Calculated properties

| formula | symmetry | theory | imaginary part of the interband dielectric function at 3 eV | imaginary part of the interband dielectric function at 5 eV |
|---|---|---|---|---|
| LaCuZn2Al | Imm2 | r²SCAN | 8.3 | 8.0 |